Simulation summary

Task: estimate the GGA-PBEsol result for ordered Ga₀.₅Al₀.₅As₀.₅Sb₀.₅ (space group R3m).
Answer: hole mass (harmonic mean over directions) 0.110 m_e, shear modulus (Hill average) 34.84 GPa, Young's modulus (Hill average) 87.79 GPa, elastic constant C11 114.4 GPa and elastic constant C12 37.86 GPa